DFT results

DFT-r2SCAN gives an In atom (bonded to 6 O; 3.87 Å from the defect) at an O vacancy with one H 4.1 Å away (charge +1; as H on metal; the missing O was bonded to 4 In; the metals nearest to the vacant site are In at 2.2 Å, In at 2.3 Å, In at 2.5 Å, In at 2.7 Å and Zn at 2.9 Å) in amorphous InZnO_x (In/Zn = 5/1) (remark: not checked against measurements; a learned potential made the glass; without the cell's charged background, about 0.2 eV higher per unit of positive charge; with the core hole its sign may differ) an initial-state In 1s core-level binding energy shift relative to the In average in the defect-free film of -0.06 eV and an initial-state ΔBE(In 1s) vs. the same atom without the defect of -0.17 eV.
DFT-r2SCAN gives an In atom (with a share of the trapped electrons; neighbours O at 2.12, 2.12, 2.16 and 2.50 Å; nearest metal Zn at 2.69 Å; 1.7 Å from the defect) at an O vacancy with one H 2.5 Å away (charge -1; as H on metal; the missing O was bonded to 2 In and 2 Zn; the metals nearest to the vacant site are In at 1.7 Å, Zn at 1.8 Å, In at 2.1 Å, Zn at 2.3 Å and Ga at 3.4 Å) in amorphous InGaZnO4 of low density (5.24 g/cm³) (remark: not checked against measurements; a learned potential made the glass; it may ionize in a larger cell; metals trap two of the electrons, and in HSE06 such forms are almost never as stable as charge +1; without the cell's charged background, about 0.2 eV higher per unit of positive charge; with the core hole its sign may differ) an initial-state In 1s core-level binding energy shift relative to the In average in the defect-free film of -0.23 eV and an initial-state ΔBE(In 1s) vs. the same atom without the defect of 0.13 eV.
DFT-r2SCAN predicts that an In atom (bonded to 4 O; 3.00 Å from the defect) at an O vacancy holding two H (charge +2; as one H on metal and a hydroxyl; the missing O was bonded to 2 In and 2 Zn; nearest metals Zn at 1.9 Å, In at 2.1 Å, Zn at 2.6 Å, In at 3.0 Å and In at 3.6 Å) in amorphous InZnO_x (In/Zn = 1/1) (remark: not checked against measurements; a learned potential made the glass; without the cell's charged background, about 0.2 eV higher per unit of positive charge; with the core hole its sign may differ) has an initial-state In 1s core-level binding energy shift relative to the In average in the defect-free film of 0.59 eV and an initial-state ΔBE(In 1s) vs. the same atom without the defect of 0.18 eV.
DFT-r2SCAN predicts that an In atom (bonded to 5 O and 1 H; to 6 O without the defect; 1.95 Å from the defect) at an O vacancy holding one H (charge -1; as H on metal; the missing O was bonded to 4 In; nearest metals In at 1.9 Å, In at 2.1 Å, In at 2.4 Å, In at 2.9 Å and Ga at 3.5 Å) in amorphous oxide with a metal composition of In:Ga:Zn = 3:2:1 (remark: not checked against measurements; a learned potential made the glass; it may ionize in a larger cell; metals trap two of the electrons, and in HSE06 such forms are almost never as stable as charge +1; without the cell's charged background, about 0.2 eV higher per unit of positive charge; with the core hole its sign may differ) has an initial-state In 1s core-level binding energy shift relative to the In average in the defect-free film of 0.22 eV and an initial-state ΔBE(In 1s) vs. the same atom without the defect of 0.20 eV.
DFT-r2SCAN predicts that an In atom (bonded to 5 O; 2.71 Å from the defect) at interstitial H (charge -1; as a hydroxyl; nearest metals In at 2.4 Å, In at 2.5 Å, In at 2.7 Å, In at 2.9 Å and Ga at 3.2 Å) in amorphous oxide with a metal composition of In:Ga:Zn = 10:1:1 (remark: not checked against measurements; a learned potential made the glass; it may ionize in a larger cell; metals trap two of the electrons, and in HSE06 such forms are almost never as stable as charge +1; includes a lasting rearrangement of the glass; without the cell's charged background, about 0.2 eV higher per unit of positive charge; with the core hole its sign may differ) has an initial-state In 1s core-level binding energy shift relative to the In average in the defect-free film of 0.16 eV and an initial-state ΔBE(In 1s) vs. the same atom without the defect of -0.03 eV.
DFT-r2SCAN predicts that an In atom (bonded to 6 O; 3.82 Å from the defect) at interstitial H (charge -1; as a hydroxyl; nearest metals Ga at 2.2 Å, Zn at 2.3 Å, In at 2.4 Å, In at 3.0 Å and In at 3.0 Å) in amorphous oxide with a metal composition of In:Ga:Zn = 2:1:1 (remark: not checked against measurements; a learned potential made the glass; it may ionize in a larger cell; metals trap two of the electrons, and in HSE06 such forms are almost never as stable as charge +1; without the cell's charged background, about 0.2 eV higher per unit of positive charge; with the core hole its sign may differ) has an initial-state In 1s core-level binding energy shift relative to the In average in the defect-free film of -0.43 eV and an initial-state ΔBE(In 1s) vs. the same atom without the defect of -0.02 eV.
DFT-r2SCAN gives an In atom (bonded to 6 O; 2.94 Å from the defect) at an O vacancy holding two H (charge +2; as one H on metal and a hydroxyl; the missing O was bonded to 4 In; nearest metals In at 2.2 Å, In at 2.2 Å, In at 2.2 Å, In at 2.7 Å and In at 3.8 Å) in amorphous InGaO_x (In/Ga = 3/1) (remark: not checked against measurements; a learned potential made the glass; without the cell's charged background, about 0.2 eV higher per unit of positive charge; with the core hole its sign may differ) an initial-state In 1s core-level binding energy shift relative to the In average in the defect-free film of 0.10 eV and an initial-state ΔBE(In 1s) vs. the same atom without the defect of 0.31 eV.
DFT-r2SCAN gives an In atom (bonded to 5 O; 2.50 Å from the defect) at an O vacancy with one H 2.8 Å away (charge -1; as H on metal; the missing O was bonded to 3 In and 1 Ga; the metals nearest to the vacant site are Ga at 1.4 Å, In at 2.0 Å, In at 2.5 Å, In at 3.6 Å and Ga at 3.9 Å) in amorphous oxide with a metal composition of In:Ga:Zn = 3:1:1 (remark: not checked against measurements; a learned potential made the glass; metals trap two of the electrons, and in HSE06 such forms are almost never as stable as charge +1; without the cell's charged background, about 0.2 eV higher per unit of positive charge; with the core hole its sign may differ) an initial-state In 1s core-level binding energy shift relative to the In average in the defect-free film of 0.61 eV and an initial-state ΔBE(In 1s) vs. the same atom without the defect of 0.25 eV.